Simulation summary

A Ga atom (bonded to 5 O; 3.92 Å from the defect) at an O vacancy (charge 0; the missing O was bonded to 3 In and 1 Ga; nearest metals In at 1.7 Å, Ga at 1.8 Å, In at 2.4 Å, In at 2.6 Å and Zn at 3.3 Å) in amorphous InGaZnO4 of low density (5.53 g/cm³) was studied in LAK on r2SCAN geometries (remark: such values missed their lab check; a learned potential made the glass), where its ⁷¹Ga quadrupolar coupling constant C_Q equals 14.2 MHz.
polar orthorhombic (Pca21) HfO2 with Y on 3.12% of the cation sites, Gd on 3.12% of the cation sites and compensating vacancies on 1.56% of the O sites (stress-free, one quasi-random Hf30YGdO63 cell) was studied in DFT (LDA) (remark: not checked against measurements), where its isotropic aggregate bulk modulus, (KV + KR)/2 equals 228 GPa and its isotropic aggregate shear modulus, (GV + GR)/2 equals 110 GPa.
Within transition-state theory on optB88-vdW//r2SCAN+rVV10, the reaction O-H* + SiMe2(NMe2)2 → O-SiMe2(NMe2)* + HNMe2 (SiMe2(NMe2)2 = bis(dimethylamino)dimethylsilane) on a-SiO2 with a surface OH coverage of 4.1 per nm² (1.45 nm² cell, gas at 10 Pa) (remark: r2SCAN+rVV10 missed its lab check on sticking probabilities; one patch of a glass that a learned potential made; the slab has a lower form) is found to have an Arrhenius activation energy Ea with the adsorbed state as initial state, T = 250 °C of 0.56 eV, a log10 of the first-order rate constant for reaction of the adsorbed species, in s⁻¹, at 250 °C of 5.9, a log10 of the back-reaction rate constant in s⁻¹ at 250 °C of 1.1 and a log10 of the reaction probability at 250 °C of -1.1.
the gas-phase reaction Ti(OiPr)4 → Ti(OH)(OiPr)3 + propene was studied in transition-state theory on r2SCAN-D4//PBE0-D3(BJ) (remark: not checked against measurements), where its decadic logarithm of k∞ in s⁻¹ at a temperature of 200 °C equals -11.5, its decadic logarithm of k∞ in s⁻¹ at a temperature of 300 °C equals -7.0 and its decadic logarithm of k∞ in s⁻¹ at a temperature of 400 °C equals -3.8.
An F atom (in F4W; bonded to W; one of 2 alike) of reacted WF6 (split into F4W (on Si and Ti), F (on Si and Ti) and F (on Ti)) on pristine (001) facet of C54-type TiSi2 (coverage 0.64 per nm²) was studied in r2SCAN on r2SCAN+rVV10 geometries (remark: the thin slab distorts; the surface is metastable, as it has a lower form; other products may be lower), where its atoms-in-molecules (AIM) charge on F in the ground state equals -0.62 e, its q_Bader(F) with the core hole (hole charge included) equals 0.01 e, its Bader electrons gained by the adsorbate upon core-hole creation (overestimates the charge transfer) equals 0.83 and its range (max − min) of F 1s shifts over like atoms in the initial-state approximation equals 0.08 eV.
Within DFT (LDA), polar orthorhombic (Pca21) ZrO2 with Lu on 6.25% of the cation sites and compensating vacancies on 1.56% of the O sites ((001) film at +2% biaxial strain, one quasi-random Zr30Lu2O63 cell) (remark: not checked against measurements) is found to have a unit-cell parameter a of 5.320 angstrom, a b-axis lattice parameter of 5.127 angstrom and a unit-cell parameter c of 4.986 angstrom.
Within ωB97X-D3(BJ), gaseous Ti(OC6H5)Cl3 is found to have a net dipole moment of 3.49 D.
Within scalar-relativistic MP2, an isolated pair of neutral Cr and Mo atoms (lowest electronic state found, head-on collision, by centre-of-mass energy) (remark: not checked against measurements) is found to have a distance of closest approach at 100 eV of 0.983 angstrom, a distance of closest approach at 300 eV of 0.793 angstrom and a distance of closest approach at 3000 eV of 0.4077 angstrom.
Within RPBE//rev-vdW-DF2, CH2C(O)CHC(CH)O adsorbed on the Ru(0001) surface precovered with 3.9 × 10^14 O atoms/cm² (1.02 nm² cell) (remark: the same calculation in rev-vdW-DF2 missed its lab check on clean surfaces) is found to have a formation energy referenced to gas-phase CH4, H2O and H2 of 8.24 eV and a change in E_ads with respect to the pristine surface (positive = less strongly bound) of 0.85 eV.
the gas-phase reaction HfI4 + B(OH)(OSiH3)2 → Hf(OB(OSiH3)2)I3 + HI (second reactant: a molecular model of boron's hydroxyl; surface modeled: silica) was studied in ωB97X-D3(BJ), where its H-I distance (new bond, second product) equals 1.61 angstrom and its MBO of the newly formed H–I bond in product 2 equals 0.99.
An O atom (bonded to 3 In and 1 Zn; 3.78 Å from the defect) at an O vacancy holding one H (charge +1; as H on metal; the missing O was bonded to 3 In and 1 Zn; nearest metals Zn at 1.6 Å, In at 2.1 Å, In at 2.6 Å, Zn at 3.0 Å and In at 3.0 Å) in non-crystalline In–Ga–Zn oxide with [In]:[Ga]:[Zn] = 5:1:3 was studied in HSE06 on r2SCAN geometries (remark: such values missed their lab check; a learned potential made the glass), where its nuclear quadrupole coupling constant C_Q of ¹⁷O equals -1.48 MHz.
The reaction In* + F* + Zn(C2H5)2(g) → In(C2H5)* + ZnF(C2H5)(g) at a top In atom (originally bonded to 3 O and 3 F) on fluorinated bixbyite In2O3(111) with 3.4 F/nm² (1.78 nm² cell) was studied in ωB97M-V//r2SCAN+rVV10 (remark: not checked against measurements; a state may be metastable), where its reaction energy of the ligand's uptake equals 0.74 eV.
polar orthorhombic (Pca21) Hf0.5Zr0.5O2 with B on 6.25% of the cation sites and compensating vacancies on 1.56% of the O sites (stress-free, one quasi-random Hf15Zr15B2O63 cell, single domain, axis 1 the long one and 3 along the polarization as counted from fluorite) was studied in r2SCAN+rVV10 (remark: not checked against measurements), where its C44 equals 76 GPa, its C55 equals 60 GPa and its C66 equals 100 GPa.
Within ωB97M-V//ωB97X-D3(BJ), the gas-phase dissociation InEt2Cl⁻ → InEt2 + Cl⁻ (remark: not checked against measurements) is found to have a dissociation energy at 0 K of 1.66 eV.
Oxygen-site fluorine in disilicon dinitride oxide in Cmc21 (charge +1, Cs symmetry, atom: the defect's F, with 2 Si as neighbours) was studied in DFT (r2SCAN), where its bond angle θ(Si-F-Si) equals 153 degrees.
a slab model of the tetragonal HfO2 (110) surface (P42/nmc, free-standing, 6 cation layers) (indexed on a 3.6 × 3.6 × 5.2 Å cell, with 1 NH3 taken up on each face per 26 Å² cell) was studied in r2SCAN+rVV10 (remark: not checked against measurements; the film left that phase as it relaxed, and what it became depends on the search), where its ⟨M–OH⟩ bond length for surface OH shared by 2 metal centers equals 2.15 angstrom and its avg. OH Bader charge (at the surface, bound to 2 cations) equals -0.70 e.
Germanium-site iron in zincblende Ge0.5Si0.5 was studied in G0W0@r2SCAN + r2SCAN relaxation energies (remark: less sure for a partly filled d or f shell; not converged with the cell's size; not checked against measurements), where its (0/1-) defect level above the top of the valence band equals 0.83 eV.
the reaction Rh(EtCp)(chd)(g) + 39/2 O3(g) → Rh(s) + C6H6(g) + 7 CO2(g) + 39/2 O2(g) + 11/2 H2O(g) (chd: 1,3-cyclohexadiene) was studied in r2SCAN+rVV10//rev-vdW-DF2 (remark: this method missed its lab check, putting depositions too far uphill), where its reaction energy from total electronic energies equals -75.49 eV, its thermodynamic driving force as ΔG of reaction at 200 °C, each gas at 1 bar equals -83.90 eV, its thermodynamic driving force as ΔG of reaction at 300 °C, each gas at 1 bar equals -85.72 eV and its thermodynamic driving force as ΔG of reaction at 400 °C, each gas at 1 bar equals -87.49 eV.
the gas-phase reaction between CrO2Cl2 and CH3OH yielding the addition product CrO(CH3O)(OH)Cl2 was studied in r2SCAN-D4//ωB97X-D3(BJ) (remark: not checked against measurements), where its enthalpy of the singlet transition state relative to the separated reactants at 298 K equals 95.6 kJ mol⁻¹.
Within PBE0-D3(BJ)//ωB97X-D3(BJ), the vapor-phase elimination of atomic Cl from TiClI to give TiI (remark: not checked against measurements) is found to have a BDE at 0 K of 4.93 eV.
An isolated 1.07 nm thick (100) slab of copper in Fm-3m (6 atomic layers, with 7.8 H atoms/nm² adsorbed in an ordered layer on the top face, 300 K, current along [011]) was studied in PBEsol on rescaled r2SCAN geometries (remark: not checked against measurements), where its ballistic-limit G/W equals 10.8 G₀/nm, its ballistic conductance per unit cross-sectional area equals 0.786 ×10¹⁵ S/m², its ballistic conductance per unit area relative to bulk equals 0.664, its relative conductivity σ/σ_bulk (constant-τ approximation, same τ for both) equals 0.483 and its G_bal/G_bal,clean along the same crystal direction equals 0.688.
the dissociation of [Zn(NH3)(H2O)5]²⁺ into [Zn(NH3)(OH)(H2O)3]⁺, H2O and H⁺ in water was studied in ωB97M-V/C-PCM//B3LYP-D4 with no outer waters and a literature proton hydration energy (remark: the same calculation in ωB97M-V/SMD missed its lab check), where its negative base-10 logarithm of the acid dissociation constant at 25 °C equals 6.5.
the gas-phase electron-impact dissociative ionization e + SnF(NH2) → Sn(NH2)⁺ + F + 2e was studied in B2GP-PLYP-D3(BJ)//ωB97X-D3(BJ) (remark: not checked against measurements), where its thermochemical threshold at 0 K equals 11.77 eV.
Within HSE06 (partly with r2SCAN force constants) + T-matrix and Boltzmann transport, carbon-site sodium in 3C-carborundum (charge +3, Na relaxed off the site, no free-carrier scattering, 1e20 defects/cm³) (remark: the same calculation in r2SCAN missed its lab check on dopants that give free carriers; the defect's scattering is probably a little low; from a small supercell, whose images affect the defect strongly; rough, as an atom is too loosely held to be harmonic) is found to have a κph at 300 K for a 20 nm phonon-boundary scattering length of 28.1 W/mK, a κph at 300 K for a 100 nm phonon-boundary scattering length of 58.6 W/mK and a κph at 300 K for a 1000 nm phonon-boundary scattering length of 93.3 W/mK.
Within DFT (r2SCAN), the (101)[010] symmetric tilt grain boundary in C11b WSi2 (pulled along its normal at 0 K with the lateral lattice held, 24-site bicrystal 3.2 Å across at its narrowest with boundaries 12 Å apart, 450 eV cutoff, strain counted from the clean bicrystal's length) (remark: not fully relaxed) is found to have a max. cavity radius r_max (to nearest nucleus, ε = 18%) of 2.4 angstrom and a largest lateral slip between neighbouring atoms (at 18% strain) of 0.4 Å.
Within r2SCAN+rVV10, the reaction Si-O + HBr → Si-Br + H-O of one molecule with one Si-O bond in organosilicate glass (SiCOH) with one methyl group to each Si (modelled as Si22C22O33H66) (at one 1.63 Å bond picked as typical, with the attacked Si bonded to 3 O and 1 C, and the leaving O to 2 Si at an angle of 130° to the bond) (remark: the glass is a bond-switching model) is found to have a theoretical E_LUMO − E_HOMO at Γ for the starting cell without the molecule of 5.91 eV, a theoretical zone-center band gap of the supercell with the intact molecule next to the reaction site of 5.89 eV, a theoretical band gap Eg at Γ for the transition structure of 5.29 eV and a theoretical Γ-point electronic gap of the cell in the reaction's final state of 5.89 eV.
the gas-phase reaction MoCl5 + Si(OH)(CH3)(OSiH3)2 → Mo(OSi(CH3)(OSiH3)2)Cl4 + HCl (second reactant: a molecular model of a silanol beside a methyl; surface modeled: a low-k organosilicate) was studied in transition-state theory with Eckart tunneling on r2SCAN-D4//ωB97X-D3(BJ) (remark: not checked against measurements; overstated, as the saddle lies below the reactants), where its log10 k_HPL at 100 °C (k in cm³/molecule/s) equals -15.5, its log10 k_HPL at 200 °C (k in cm³/molecule/s) equals -15.9, its log10 k_HPL at 300 °C (k in cm³/molecule/s) equals -16.1 and its log10 k_HPL at 400 °C (k in cm³/molecule/s) equals -16.2.
Within DFT (r2SCAN), a Zn atom (neighbours O at 1.95, 1.98, 2.01 and 2.06 Å; H at 1.88 Å; nearest metal Zn at 2.87 Å; 1.88 Å from the defect) at interstitial H (charge 0; as H on metal; nearest metals Zn at 1.8 Å, Zn at 1.9 Å, Zn at 2.6 Å, Ga at 2.6 Å and Zn at 3.0 Å) in non-crystalline In–Ga–Zn oxide with [In]:[Ga]:[Zn] = 2:1:3 (remark: a learned potential made the glass; the structure isn't a minimum in HSE06; the isotropic part lacks core polarization; this form is never the stable one in HSE06) is found to have an isotropic part of the ⁶⁷Zn hyperfine interaction of -35.0 MHz, a ⁶⁷Zn hyperfine coupling Axx (smallest-magnitude principal value) of -23.2 MHz, a principal ⁶⁷Zn hyperfine coupling constant of intermediate magnitude of -37.5 MHz and a principal value of A(⁶⁷Zn) with the largest magnitude of -44.4 MHz.
Within ωB97M-V//ωB97X-D3(BJ), gas-phase negative ion formation via e⁻ + SnCl4(OH2) → SnCl3(OH2) + Cl⁻ (remark: not checked against measurements) is found to have a thermochemical threshold at 0 K of -0.11 eV.
Within rev-vdW-DF2, the reaction H2* → 2 H* on Si-terminated tetragonal MoSi2(112) precovered with 16.9 Si per nm² (1.24 nm² cell) (remark: not checked against measurements; the surface itself rearranges; the layer rearranges into a lower form than its reference; the layer has a lower arrangement that the search missed) is found to have an energy change of the surface reaction, each species adsorbed on its own of -1.32 eV.
Within DFT (r2SCAN), Cl on O's site next to interstitial H in alpha-Al2O3 in R-3c (charge 0) is found to have a Bader partial charge q on one oxygen atom lying 2.9 Å from the defect center of -1.67 e, a Bader partial charge q on one aluminum atom lying 3.2 Å from the defect center of 2.50 e, a Bader partial charge q on one aluminum atom lying 3.4 Å from the defect center of 2.50 e, an average Bader charge of 2 O atoms 3.5 Å from the defect center of -1.67 e, a Bader partial charge q on one aluminum atom lying 3.6 Å from the defect center of 2.49 e and a Bader partial charge q on one oxygen atom lying 3.7 Å from the defect center of -1.67 e.
Within r2SCAN on r2SCAN+rVV10 geometries, a surface Ir atom (bonded to 9 Ir, and to 2 N of the adsorbate; 0.3 Å above the adsorbate-free surface's top heavy atom) beside the adsorbed product of the step N2H4 → NH2* + NH2* (N2H4 dissociates at its N-N bond) on adsorbate-free Ir (111) facet (coverage 0.98 per nm²) (remark: the product may have lower forms) is found to have an atoms-in-molecules (AIM) charge on Ir in the ground state of 0.32 e and a q_Bader(Ir) with the core hole (hole charge included) of 0.16 e.